First-principles data

Compound  Symmetry  Method  Result
orthorhombic Na3VOS3  Pnma  HSE  calculated lowest direct bandgap 2.96 eV; calculated band-gap energy (incl. SOC) 2.85 eV
rhombohedral Y2AgF7  R-3m  HSE  calculated lowest direct bandgap 4.70 eV; calculated band-gap energy (incl. SOC) 4.56 eV; calculated minimum direct band gap with spin-orbit coupling 4.56 eV
rhombohedral CsRb2Ag3Sb2  R-3m  HSE  calculated lowest direct bandgap 1.85 eV; calculated band-gap energy (incl. SOC) 1.64 eV; calculated minimum direct band gap with spin-orbit coupling 1.75 eV
triclinic C10H8O3  P-1  HSE  calculated lowest direct bandgap 3.80 eV; calculated band-gap energy (incl. SOC) 3.75 eV
tetragonal BaTc2F11  I4/mcm  HSE  calculated lowest direct bandgap 0.64 eV
triclinic LiLa5Si4ON10  P1  HSE  calculated lowest direct bandgap 3.48 eV; calculated band-gap energy (incl. SOC) 3.42 eV
orthorhombic Sr2HfS4  Pbam  HSE  calculated lowest direct bandgap 2.39 eV; calculated band-gap energy (incl. SOC) 2.38 eV; calculated minimum direct band gap with spin-orbit coupling 2.38 eV
monoclinic CuCd2Cl6  C2/m  HSE  calculated lowest direct bandgap 2.39 eV
monoclinic ordered Cs1.5K0.5CdPb  Pm  HSE  calculated lowest direct bandgap 0.63 eV; calculated band-gap energy (incl. SOC) 0.43 eV; calculated minimum direct band gap with spin-orbit coupling 0.66 eV
monoclinic LiAgPdF5  C2/c  HSE  calculated lowest direct bandgap 2.66 eV
orthorhombic Cs3AgPb4  Pmmn  r²SCAN  calculated lowest direct bandgap 1.08 eV; calculated band-gap energy (incl. SOC) 0.70 eV
monoclinic PtAl2Br4Cl4  C2/m  HSE  calculated lowest direct bandgap 3.30 eV; calculated band-gap energy (incl. SOC) 3.13 eV; calculated minimum direct band gap with spin-orbit coupling 3.16 eV